La2Ni2Ga (P4/mbm), (100) surface, 10.8 Å film
functional: mBEEF
average DOS within approximately ±0.2 eV of the Fermi level: 0.845 states/eV per atom